First-principles data

K$_2$Pd$_3$S$_4$ (No. 70); r²SCAN; VB1–VB2 splitting: 0.00 eV
Ag3SeF (R3); r²SCAN; VB1–VB2 splitting: 0.40 eV
Fr$_2$NaScF$_6$ (No. 225); r²SCAN; VB1–VB2 splitting: 0.00 eV
GeH$_3$Cl (No. 36); r2SCAN+rVV10; VB1–VB2 splitting: 0.16 eV
C28H14Cl2N4 (P-1); r2SCAN+rVV10; VB1–VB2 splitting: 1.43 eV
C13H10ClNO2 (P-1); r2SCAN+rVV10; VB1–VB2 splitting: 0.04 eV
AgBiOF$_2$ (No. 63); r²SCAN; VB1–VB2 splitting: 0.44 eV
K$_4$NaI$_5$ (No. 166); r2SCAN+rVV10; VB1–VB2 splitting: 0.00 eV
Ba$_3$TeS$_2$ (No. 71); r2SCAN+rVV10; VB1–VB2 splitting: 0.07 eV
PdO$_2$ (No. 166); r2SCAN+rVV10; VB1–VB2 splitting: 0.74 eV
Tl$_4$I$_3$F (No. 71); r2SCAN+rVV10; VB1–VB2 splitting: 0.55 eV
BaMg$_2$Sn$_2$O$_7$ (No. 139); r²SCAN; VB1–VB2 splitting: 0.00 eV
CsSb$_2$S$_4$ (No. 2); r2SCAN+rVV10; VB1–VB2 splitting: 0.36 eV
herderite (CaBe(PO$_4$)F); r²SCAN; VB1–VB2 splitting: 0.00 eV
Ga$_3$ZrCl$_7$ (No. 8); r2SCAN+rVV10; VB1–VB2 splitting: 0.34 eV
C$_{30}$H$_{24}$N$_4$ (No. 2); r2SCAN+rVV10; VB1–VB2 splitting: 0.76 eV